r2SCAN predicts that Sr$_2$AgAuP$_2$ [P-6m2, No. 187] has a 11 component of the elastic stiffness tensor in Voigt notation of 151 GPa, a 12 component of the elastic stiffness tensor in Voigt notation of 55.7 GPa, a 13 component of the elastic stiffness tensor in Voigt notation of 30.1 GPa, a 33 component of the elastic stiffness tensor in Voigt notation of 90.7 GPa and a 44 component of the elastic stiffness tensor in Voigt notation of 33.7 GPa.

r²SCAN+rVV10 gives Y2MgTe4 [C2/m] a nearest-neighbour bond length d(Mg–Te) of 2.91 angstrom and a nearest-neighbour bond length d(Y–Te) of 3.02 angstrom.

r2SCAN predicts that MgAg$_2$Ga [P6$_3$/mmc, No. 194] has a L* of 84, a CIE a* of 3, a colour coordinate b* of 2 and a C* of 4.

r2SCAN predicts that Ba$_2$Ni$_2$Zn [Immm, No. 71] has a principal EFG component V$_{zz}$ at the Ba site of 3.39 ×10²¹ V/m², an asymmetry parameter η of the Ba EFG tensor of 0.11, an abs(C$_Q$) for Ba of 19.4 MHz, a highest nuclear quadrupole resonance frequency of barium of 9.70 MHz, a principal EFG component V$_{zz}$ at the Ni site of -2.38 ×10²¹ V/m² and an asymmetry parameter η of the Ni EFG tensor of 0.49.

r2SCAN predicts that Mg$_2$Pd$_2$Sn [P4/mbm, No. 127] has an unscreened plasma frequency of 5.66 eV, a root-mean-square Fermi velocity of 8.47 ×10⁵ m/s, a ρ·λ of 13.8 ×10⁻¹⁶ Ω m², a lowest free-carrier plasma energy of 5.50 eV, an ω$_p$,max of 5.97 eV and a product of bulk resistivity and mean free path (ρ$_{0λ}$) along the optimal axis of 12.4 ×10⁻¹⁶ Ω m².

r2SCAN gives Ba$_{12}$Pd$_6$Sb [Im-3, No. 204] a total spin mag. moment incl. SO coupling of 1.19 μB per formula unit.

HSE06 gives MgAu$_2$ [Cmcm, No. 63] a calculated band gap of 0.00 eV.

r²SCAN+rVV10 gives BaSr$_2$Ga$_2$ [Cmc2$_1$, No. 36] a Bader partial charge averaged over Ba sites of 0.91 e, a Bader partial charge averaged over Sr sites of 0.91 e and a Bader partial charge averaged over Ga sites of -1.36 e.

r2SCAN predicts that the 193Ir Mössbauer effect in Ca$_3$LaIr$_2$ [C2/m, No. 12] has an average isomer shift relative to Ir metal of 2.19 mm/s.

r2SCAN predicts that Mg$_2$InAlF$_8$ [C2/m, No. 12] has a m$_e$* of 1.00 m0.

r2SCAN predicts that AlHf$_3$N$_2$ [P6$_3$/mmc, No. 194] has an abs(C$_Q$) for N of 0.143 MHz and a highest nuclear quadrupole resonance frequency of nitrogen of 0.107 MHz.

r2SCAN predicts that Ca3Ga11 [Immm] has an unscreened plasma frequency of 5.15 eV, a root-mean-square Fermi velocity of 7.92 ×10⁵ m/s, a ρ·λ of 16.0 ×10⁻¹⁶ Ω m², a lowest free-carrier plasma energy of 4.32 eV, an ω$_p$,max of 5.69 eV and a product of bulk resistivity and mean free path (ρ$_{0λ}$) along the optimal axis of 14.2 ×10⁻¹⁶ Ω m².

r2SCAN gives WPt$_4$Cu$_3$ [I4/mmm, No. 139] a G-modulus of 87.3 GPa, a Young's modulus (Y) of 232 GPa, a Poisson coefficient of 0.33, a ρ$_{calc}$ of 17.1 g/cc, a B of 228 GPa and a universal elastic anisotropy (A$_U$) of 0.64.

r2SCAN predicts that Zr$_6$BAs$_2$ [P-62m, No. 189] has a bare intraband plasma frequency ħω_p of 2.31 eV, a minimum unscreened plasma energy over polarizations of 1.34 eV, a lowest plasmon excitation energy of 18.36 eV, a solar absorptance α$_s$ (opaque) of 45 %, a T$_{lum}$ (film thickness 10 nm) of 22 % and a hyperbolic bandwidth of 0.07 eV.

r²SCAN+U gives LiTl$_2$CoF$_6$ [Immm, No. 71] an electron m* (∥ a) of 12 m0.

r2SCAN gives Co$_3$MnN$_4$ [I-42m, No. 121] a nearest-neighbour bond length d(Mn–N) of 1.80 angstrom and a nearest-neighbour bond length d(Co–N) of 1.88 angstrom.